Simulation summary

Q: What does transition-state theory with Eckart tunneling on ωB97M-V//ωB97X-D3(BJ) give for the reaction of Hf(CH3O)4 with N2H4 to form Hf(NH2NH)(CH3O)3 and CH3OH in the gas phase (remark: this method missed its lab check on rates)?
A: The log10(k∞/k_coll) at 100 °C is -6.1, the log10(k∞/k_coll) at 200 °C is -5.8, the log10(k∞/k_coll) at 300 °C is -5.5 and the log10(k∞/k_coll) at 400 °C is -5.3.

Q: What does DFT-HSE06 give for V_O close to the interface in SiO2/Si(001) model 3 (5.6 Å into the amorphous SiO2 from interface 1, at a site bonded to 2 Si) (remark: one site in one model; one charge is only metastable; includes a wider rearrangement of the stack; not converged with the cell's size; this method missed its lab check)?
A: The Et − Ev (+2/+1), Si is 1.21 eV, the (+2/+1) charge transition level below the CBM of Si is -0.08 eV, the Fermi level above the amorphous SiO2 VBM at which charge states +2 and +1 have equal formation energy is 4.98 eV, the conduction band minimum of amorphous SiO2 minus the (+2/+1) charge transition level is 2.49 eV, the Et − Ev (+2/0), Si is -0.24 eV and the (+2/0) charge transition level below the CBM of Si is 1.36 eV.

Task: estimate the PBEsol ΔSCF on r2SCAN geometries result for an O atom (bonded to 1 Si at 1.69 Å and 3 Hf at 2.28 to 2.50 Å; bonded to the added Si; 4.2 Å into the monoclinic HfO2(010) from the electrode's outer plane) at Si on Hf's site (3.6 Å into the monoclinic HfO2(010) from the electrode's outer plane) in a stack of metal-insulator-metal stack of monoclinic (010) HfO2 with (001) TiN electrodes and an additional oxygen dose of 3.7 × 10¹⁴ atoms/cm² (remark: atoms' shifts narrowly missed their lab check; one small model of the interface; includes a wider rearrangement of the stack).
Answer: O 1s BE shift vs. the same atom without the defect 0.76 eV, initial-state contribution to the O 1s core-level shift relative to the same atom without the defect 0.49 eV and final-state relaxation contribution to the O 1s BE shift vs. the same atom with no defect 0.27 eV

Q: What does r2SCAN + T-matrix and Boltzmann transport give for P in an interstitial position (P_{i}) in c-In2O3 (charge +5, no free-carrier scattering, 1e20 defects/cm³) (remark: this method missed its lab check on dopants that give free carriers; the defect's scattering is probably a little low; rough, as an atom is too loosely held to be harmonic)?
A: The mode-averaged phonon-defect scattering rate at 0.5 THz with only the interatomic force constants (IFCs) perturbed is 2.0 ns⁻¹, the mode-averaged phonon-defect scattering rate at 1 THz with only the interatomic force constants (IFCs) perturbed is 86 ns⁻¹, the mode-averaged phonon-defect scattering rate at 1.5 THz with only the interatomic force constants (IFCs) perturbed is 230 ns⁻¹, the mode-averaged phonon-defect scattering rate at 2 THz with only the interatomic force constants (IFCs) perturbed is 220 ns⁻¹, the mode-averaged phonon-defect scattering rate at 3 THz with only the interatomic force constants (IFCs) perturbed is 240 ns⁻¹ and the mode-averaged phonon-defect scattering rate at 4 THz with only the interatomic force constants (IFCs) perturbed is 210 ns⁻¹.